Relaxed structures from a DFT study of a Si vacancy near the interface of HfO2/SiO2 on Si0.75Ge0.25(001) strained to Si

They can include metastable forms and reference structures, such as a clean host or a free molecule. Learned potentials proposed many of the starting structures, and made any amorphous part.

A periodic cell (Ge44H8Hf66O260Si199, charge +1, net moment 1 μB), relaxed in HSE06:
577
Lattice="10.8885 10.8885 0 -10.8885 10.8885 0 1.0626 -0.3853 38.1647" pbc="T T T"
O 2.864 13.615 0.081
O -8.053 13.666 0.115
O -2.481 8.135 0.175
Si 4.058 14.72 0.224
Si -6.891 14.804 0.246
O -2.554 18.991 0.158
Si -1.4 20.134 0.216
Si 1.599 1.744 0.344
Si 3.953 9.097 0.281
Si -6.815 9.37 0.279
Si 1.635 12.578 0.298
Si 2.005 17.923 0.29
Si -3.645 6.963 0.431
Si -3.66 17.838 0.414
Si -1.737 3.527 0.498
Si 2.253 7.483 0.529
Si -3.44 12.741 0.49
Si 7.504 12.657 0.497
Si -1.728 14.429 0.503
O 1.157 8.281 1.544
Ge -8.057 10.927 1.542
Ge 2.909 10.873 1.456
Si 0.261 19.003 1.507
Si 3.011 5.567 1.645
Ge -5.298 8.151 1.63
Si 8.515 10.907 1.642
Si 5.688 13.633 1.611
Si -5.256 13.694 1.626
Si 3.064 16.355 1.631
Ge -2.559 5.349 1.744
Ge 5.6 8.112 1.658
Ge 0.101 13.589 1.74
Ge -2.557 16.246 1.748
Ge 0.066 2.732 1.79
Si -2.512 11.012 1.758
Si 1.66 9.334 2.789
Si -6.601 12.247 2.935
Si 4.329 12.194 2.899
Ge 1.536 4.221 3.001
Si -9.362 9.5 2.971
Ge -3.917 9.545 3.032
Ge 7.025 9.572 2.968
Ge 1.568 15.051 2.995
Si -1.048 17.642 2.961
Si -3.977 4.058 3.138
Si -1.168 6.683 3.12
Si 4.389 6.704 3.143
Si -6.555 6.76 3.103
Si -3.938 14.935 3.141
Si -1.122 1.257 3.182
Si -1.048 12.134 3.181
Si 0.29 10.633 4.337
Ge 2.938 13.533 4.319
Ge -7.966 13.612 4.349
Ge -2.471 19.002 4.341
Si -2.541 2.68 4.428
Ge -2.535 8.103 4.42
Si 2.959 8.117 4.366
Si -7.973 8.168 4.361
Si -5.304 10.919 4.394
Si 5.623 10.883 4.372
Si -2.518 13.539 4.422
Si 0.211 16.345 4.433
Si -5.253 5.424 4.514
Si 0.192 5.445 4.504
Si -10.626 10.81 4.475
Si -5.196 16.283 4.55
Si 1.587 12.116 5.713
Si 6.978 12.215 5.747
Si 1.576 17.698 5.743
Si -1.165 4.03 5.818
Si 4.268 4.051 5.794
Si 1.582 6.811 5.762
Si -6.615 9.51 5.775
Si -1.133 9.456 5.765
Si 4.301 9.496 5.761
Si -9.3 12.228 5.8
Si -3.9 12.211 5.754
Si -1.136 14.927 5.772
Si 4.247 14.92 5.761
Si -3.819 17.67 5.828
Si -1.138 20.364 5.768
Si -3.897 6.766 5.868
Ge -2.516 10.84 7.125
Ge 8.361 10.847 7.128
Si 2.967 10.868 7.146
Si 0.227 13.52 7.105
Ge 5.613 13.562 7.139
Ge 2.907 16.311 7.143
Si 0.211 2.677 7.181
Si -2.489 5.424 7.189
Ge 2.916 5.433 7.166
Ge 0.192 8.098 7.177
Si 5.672 8.143 7.16
Si -5.257 8.156 7.188
Si -7.929 10.898 7.167
Ge -5.267 13.557 7.152
Si -2.461 16.304 7.172
Ge 0.19 18.991 7.164
Si -1.152 1.315 8.53
Ge -3.901 4.072 8.55
Si -6.587 6.764 8.544
Si 4.33 6.774 8.539
Ge -9.322 9.528 8.541
Ge 1.574 9.525 8.543
Si -1.141 12.209 8.509
Si 1.543 14.917 8.511
Ge -3.883 14.966 8.542
Si 1.547 4.061 8.551
Si -1.163 6.753 8.6
Si -3.874 9.49 8.554
Si 7.015 9.491 8.553
Si -6.59 12.211 8.588
Si 4.288 12.209 8.568
Si -1.151 17.637 8.592
Si 2.953 2.75 9.9
Si 5.636 5.428 9.944
Si -2.526 8.141 9.941
Si 8.368 8.137 9.933
Si 0.15 10.85 9.906
Si 11.034 10.844 9.915
Si -5.19 10.87 9.931
Si 5.69 10.871 9.921
Ge -2.518 13.54 9.941
Ge 8.359 13.54 9.95
Si 2.948 13.633 9.887
Si 0.216 16.271 9.929
Si 5.624 16.316 9.946
Si 0.211 5.403 9.95
Ge -7.931 8.128 9.953
Ge 2.973 8.13 9.95
Si 1.555 1.351 11.124
Si 1.554 12.243 11.123
Si -1.185 4.07 11.279
Si -3.906 6.789 11.276
Si 1.566 6.766 11.322
Si 6.989 6.79 11.276
Si -6.51 9.511 11.277
Si -1.191 9.505 11.345
Si 4.379 9.518 11.28
Si 9.695 9.496 11.348
Si -1.181 14.957 11.276
Si 4.303 14.957 11.349
Si 1.559 17.64 11.316
Si 4.312 4.073 11.352
Si -3.881 12.188 11.391
Si 6.997 12.185 11.391
Ge 0.173 2.615 12.537
Ge -7.927 10.949 12.497
Ge 2.961 10.954 12.499
Ge 0.173 13.504 12.54
Ge -2.558 5.437 12.681
Si 2.982 5.498 12.699
Ge -5.201 8.149 12.745
Si 0.21 8.142 12.673
Ge 5.691 8.152 12.743
Ge -2.555 16.323 12.682
Si 2.979 16.383 12.699
Si 0.207 19.018 12.672
Si -2.547 10.823 12.795
Si 8.337 10.82 12.793
Si -5.223 13.581 12.756
Si 5.659 13.58 12.755
Ge 1.566 4.037 13.871
Si -9.244 9.547 13.86
Si 1.644 9.556 13.866
Ge 1.563 14.926 13.876
Si -1.148 6.812 14.061
Si -6.6 12.182 14.061
Si -1.12 12.167 14.058
Si 4.284 12.185 14.066
Si 9.768 12.165 14.054
Si 6.98 14.956 14.146
Si -1.15 17.698 14.068
Si 4.236 6.883 14.18
Si -3.907 14.957 14.151
Si 4.235 17.767 14.181
Ge -3.851 9.481 14.341
Ge 7.037 9.482 14.343
Si 2.639 2.465 15.221
Si 0.022 5.173 15.212
Si 2.638 13.357 15.228
Si 0.021 16.06 15.219
Si 0.549 0.136 15.283
Si -2.183 2.931 15.305
Si -7.631 8.739 15.344
Si 3.257 8.742 15.344
Si 0.549 11.03 15.289
Si -2.183 13.818 15.312
Si -5.044 5.724 15.443
Si 5.842 5.728 15.444
Si -5.831 10.385 15.381
Si 5.057 10.387 15.382
Si -2.631 7.792 15.623
Si 8.255 7.793 15.628
O 1.567 1.338 15.711
O 1.564 12.232 15.722
O -1.079 4.064 15.765
O -1.079 14.951 15.775
O -3.815 6.706 15.876
O 7.071 6.708 15.881
H 0.783 5.778 16.323
H 0.783 16.667 16.329
O 3.054 3.264 16.567
O 8.168 13.061 16.647
O 3.054 14.158 16.573
O 0.309 10.216 16.694
O -2.718 13.056 16.654
O 0.31 21.102 16.69
O 2.484 8.632 16.818
H -5.587 10.813 16.788
H 5.302 10.814 16.789
O 2.485 19.52 16.818
O 5.116 5.384 16.862
O 5.127 16.261 16.861
O -1.982 8.041 17.113
O -1.987 18.932 17.119
Si 1.284 9.343 17.673
Si 1.283 20.23 17.671
O -4.4 14.434 18.034
O 6.481 14.414 18.049
Si 2.59 3.355 18.112
Si -3.024 13.591 18.15
Si 7.867 13.585 18.147
Si 2.591 14.248 18.118
O 1.074 3.964 18.231
O -0.84 5.894 18.16
O 1.074 14.857 18.237
O -0.846 16.782 18.164
Si 5.316 4.629 18.268
Si 5.32 15.513 18.271
Si -1.091 7.48 18.356
O 0.339 8.23 18.366
Si -1.093 18.369 18.361
O 0.339 19.117 18.364
O -1.658 3.456 18.626
O -1.656 14.341 18.631
O -8.225 12.768 18.735
O 2.668 12.774 18.744
O 3.831 4.184 18.773
Si -0.381 4.471 18.803
O -8.933 10.246 18.83
O 1.96 10.249 18.829
O 3.832 15.08 18.777
Si -0.383 15.36 18.807
O -3.44 12.388 19.119
O 7.475 12.369 19.107
O -4.941 5.55 19.443
O 5.931 5.55 19.449
Si -8.838 11.626 19.677
Si 2.053 11.628 19.679
O -1.865 7.731 19.785
O -1.861 18.625 19.793
O 0.547 1.245 20.044
O 0.549 12.136 20.042
O -4.236 10.075 20.133
O 6.658 10.071 20.132
O -0.176 4.703 20.376
Si -3.371 11.434 20.407
Si 7.524 11.43 20.407
O -0.18 15.595 20.379
O -1.779 11.142 20.604
O 9.113 11.138 20.628
Si -4.515 5.183 20.964
O -7.978 11.46 21.027
O 2.91 11.457 21.03
Si -4.526 16.068 20.967
Si -0.506 1.025 21.222
Si -0.513 11.911 21.211
O -3.074 4.533 21.255
O -3.084 15.42 21.252
Si -1.692 7.981 21.381
Si -1.7 18.87 21.39
Hf -4.9 8.796 21.458
Hf 5.984 8.792 21.451
O -5.627 15.045 21.608
O 5.264 15.054 21.598
O -4.524 6.658 21.658
O 6.352 6.653 21.665
O 3.24 5.76 21.849
O -0.533 8.943 21.765
O -3.832 12.099 21.795
O 7.05 12.107 21.785
O 3.233 16.655 21.835
O -0.551 19.836 21.792
Hf -1.182 4.461 21.989
O -6.746 8.234 22.038
Hf -1.193 15.348 21.987
O -0.859 2.411 22.062
O 4.143 8.231 22.072
O -0.871 13.297 22.053
O -1.572 6.572 22.233
O 7.833 8.548 22.194
O -3.041 8.551 22.192
O -1.586 17.458 22.236
O 2.834 3.151 22.338
O 1.547 7.703 22.324
O 2.837 14.044 22.332
O 1.548 18.605 22.313
Si 3.873 4.367 22.372
Si 3.873 15.265 22.356
O 0.159 0.284 22.503
O 0.14 11.167 22.495
Si 3.007 18.087 22.532
Si 3.005 7.187 22.551
O -5.477 10.258 22.741
O 5.412 10.256 22.732
Hf -7.77 11.932 22.934
Hf 3.117 11.931 22.938
O 0.378 4.806 23.32
Hf 0.687 9.239 23.291
O 0.369 15.7 23.308
Hf 0.692 20.132 23.296
O 2.58 9.963 23.447
Hf -3.32 6.638 23.48
O -8.298 9.966 23.452
Hf -3.334 17.519 23.488
Hf -4.324 11.745 23.684
Hf 6.566 11.744 23.674
O -6.015 12.827 23.732
O 4.879 12.832 23.723
O 1.579 1.828 23.902
O 1.566 12.719 23.879
O 3.828 4.592 24.029
O -4.43 5.017 23.989
O 3.829 15.495 24.012
O -4.441 15.899 24.006
Hf -0.458 1.554 24.119
O -2.045 4.871 24.109
Hf -0.47 12.442 24.102
O -2.054 15.758 24.111
O 3.335 7.204 24.224
O -5.018 7.615 24.201
O 5.864 7.606 24.219
O -2.5 12.883 24.166
O 8.397 12.878 24.162
O 3.339 18.109 24.205
Hf -6.452 9.201 24.29
Hf 4.436 9.193 24.279
Hf 1.827 14.729 24.332
Hf 1.827 3.837 24.356
O 0.562 7.836 24.826
O 0.558 18.727 24.825
Hf -0.475 6.044 24.89
O -2.176 7.447 24.942
O -0.269 10.622 24.89
O 10.635 10.625 24.903
Hf -0.48 16.931 24.885
O -2.181 18.334 24.939
O 6.201 10.165 25.049
O -4.684 10.167 25.061
Hf 5.028 16.817 25.148
Hf 5.02 5.922 25.175
O -7.191 11.233 25.239
O 3.692 11.24 25.215
Hf -3.405 14.504 25.186
Hf 7.488 14.503 25.172
O 0.108 3.069 25.438
O 0.097 13.965 25.414
O 1.361 5.494 25.628
O 1.359 16.383 25.613
O -4.333 12.578 25.691
O 6.56 12.576 25.679
Hf -6.371 13.091 25.865
Hf 4.522 13.095 25.853
O 2.697 13.906 26.048
O 2.697 3.025 26.086
O -5.32 14.905 26.119
O 5.573 14.909 26.095
Hf 2.146 7.322 26.182
O -7.193 8.783 26.188
O 3.691 8.789 26.181
Hf 2.142 18.216 26.168
O -4.208 6.288 26.494
O 6.678 6.285 26.502
O 3.743 6.035 26.707
O -2.294 9.777 26.681
O 8.597 9.783 26.676
O 3.739 16.924 26.666
O -1.114 6.012 26.768
O -1.116 16.9 26.765
Hf -2.602 7.593 26.939
Hf 8.288 7.594 26.936
Hf -0.378 10.449 26.939
Hf -4.071 10.662 26.917
Hf 6.815 10.661 26.903
O 1.448 0.787 27.045
O 1.261 9.135 27.027
Hf 10.517 10.438 26.954
Hf 3.003 10.491 27.049
O 1.435 11.678 27.009
O 1.273 20.023 27.035
O -2.916 3.767 27.068
Hf -7.879 10.484 27.073
O -2.921 14.661 27.082
O -0.964 1.465 27.216
O -0.983 12.362 27.2
Hf 0.938 2.728 27.347
Hf 0.918 13.616 27.312
O -6.222 11.821 27.521
O 4.674 11.807 27.496
O -4.402 8.846 27.725
O 6.496 8.84 27.714
Hf -4.389 4.935 28.055
Hf -4.401 15.826 28.068
O 1.925 6.92 28.243
O -0.93 7.943 28.186
O 1.925 17.798 28.225
O -0.922 18.841 28.174
O -3.65 12.047 28.35
O 7.245 12.046 28.333
O -0.518 3.927 28.366
O -0.519 14.819 28.365
O 2.219 3.825 28.532
Hf -2.035 13.404 28.539
Hf 8.858 13.399 28.533
O 2.228 14.684 28.473
O 4.897 14.592 28.633
Hf 3.366 16.367 28.645
Hf 3.361 5.498 28.714
O -2.872 6.18 28.709
O -6.005 14.607 28.67
O -2.876 17.08 28.708
Hf -0.941 5.87 28.899
Hf -0.945 16.765 28.899
O -5.689 6.416 29.005
O 5.21 6.424 29.031
O -8.122 9.725 29.037
O 2.756 9.735 29.013
O -0.289 10.346 29.022
O 10.619 10.342 29.037
Hf 0.817 8.534 29.118
Hf 0.825 19.411 29.135
Hf -5.32 12.792 29.368
Hf 5.585 12.789 29.352
Hf -5.148 8.354 29.546
Hf 5.771 8.359 29.542
O 0.899 12.773 29.507
O 0.92 1.901 29.556
O -3.61 14.368 29.578
O 7.29 14.37 29.569
O -5.509 10.507 29.817
O 5.395 10.506 29.797
O 3.718 12.417 30.046
O -7.174 12.428 30.096
O 0.17 6.951 30.272
O 0.157 17.843 30.275
Hf 2.348 3.009 30.418
O -1.642 12.777 30.432
O 9.254 12.768 30.425
Hf 2.336 13.872 30.353
O -3.538 8.223 30.529
O 7.381 8.245 30.532
O 2.871 16.007 30.529
O 2.88 5.14 30.616
Hf -7.301 10.383 30.689
Hf 3.592 10.394 30.652
Hf -0.018 11.396 30.73
Hf 10.888 11.388 30.743
O -1.326 4.651 30.942
O -1.37 15.547 30.929
O 4.404 8.506 31.041
O 0.896 9.375 31.026
O 0.908 20.258 31.047
O -6.49 8.5 31.067
O -5.053 13.406 31.42
O 5.852 13.389 31.399
Hf -2.981 14.144 31.559
Hf 7.93 14.136 31.551
O 1.926 11.773 31.74
O 1.943 0.855 31.784
O 1.049 14.587 31.82
O 1.078 3.691 31.909
Si -3.181 8.405 32.088
Si 7.707 8.427 32.099
Si -0.319 15.391 32.132
Si -0.296 4.503 32.164
O -3.815 4.929 32.241
Hf 0.268 7.856 32.242
O 3.505 14.292 32.209
O 3.507 3.422 32.3
O -1.723 7.83 32.322
O -3.848 15.823 32.258
Hf 0.263 18.764 32.297
O -1.022 11.014 32.432
O 9.874 10.989 32.433
O 2.386 18.113 32.424
O -1.728 18.75 32.371
O 2.398 7.231 32.451
O -3.419 9.949 32.479
O 7.453 9.968 32.489
Hf 2.503 16.085 32.603
Hf 2.53 5.219 32.746
Si -6.058 13.501 32.7
Si 4.823 13.502 32.661
O 0.361 5.821 32.823
O 3.194 9.872 32.803
O -3.095 12.606 32.801
O 7.818 12.611 32.8
O 0.339 16.709 32.776
O -4.374 7.589 32.925
O 6.491 7.606 32.903
O -7.672 9.852 32.881
O 4.238 12.028 33.035
Hf -6.842 7.96 33.12
Hf 4.07 8.008 33.086
Si -2.49 11.147 33.075
Si 8.409 11.148 33.082
Si 2.729 11.388 33.119
O -6.638 12.025 33.072
O 4.725 16.848 33.09
Si -4.52 5.94 33.243
O 4.714 5.987 33.172
Si -8.144 11.372 33.167
O -1.117 14.471 33.245
O -1.122 3.598 33.266
Si 6.368 5.962 33.267
O 0.217 8.792 34.009
O -5.441 14.203 34.04
O 5.422 14.207 34.004
O 0.299 19.602 34.1
O 1.909 11.678 34.442
O 1.919 0.794 34.482
O 2.438 16.08 34.567
O 2.479 5.441 34.741
O -3.728 5.818 34.672
O -2.648 10.956 34.704
O 8.278 10.962 34.705
O -3.699 16.756 34.671
Si -0.903 3.439 34.914
Si -0.9 14.316 34.896
O 3.424 7.874 34.977
O 3.423 18.488 34.982
O 0.636 2.912 35.248
O 0.623 13.766 35.247
O -1.686 7.472 35.356
Si -0.235 8.216 35.414
O -2.081 13.377 35.448
O -1.258 15.787 35.442
O -1.619 18.345 35.422
O 3.479 2.56 35.507
O -1.258 4.918 35.458
O 3.488 13.412 35.493
O 8.81 13.388 35.462
Si 5.113 13.672 35.525
Si -0.123 19.015 35.529
Si 1.955 1.963 35.607
Si -2.423 6.049 35.608
Si 1.959 12.834 35.581
Si -5.781 13.696 35.561
Si -2.395 16.944 35.628
Si 2.445 17.324 35.591
Si 2.456 6.763 35.68
Si -3.082 12.127 35.721
Si 7.812 12.123 35.718
O -4.686 12.48 35.728
O 6.203 12.453 35.653
O 0.907 7.213 35.912
O 0.943 17.857 35.885
O -0.36 9.386 36.62
O -5.482 14.704 36.81
O 5.447 14.652 36.79
O -0.067 20.074 36.792
O 1.877 12.104 37.028
O 1.867 1.26 37.061
O -2.997 6.027 37.126
H 5.484 8.965 37.059
O 2.845 16.737 37.059
O -3.013 16.85 37.126
O 2.863 6.526 37.243
H -5.091 9.549 37.237
O -2.739 11.62 37.223
O 8.106 11.639 37.221
H -0.189 14.468 37.341
H -0.175 3.605 37.357
O -6.851 7.876 37.984
Si -0.862 9.212 38.119
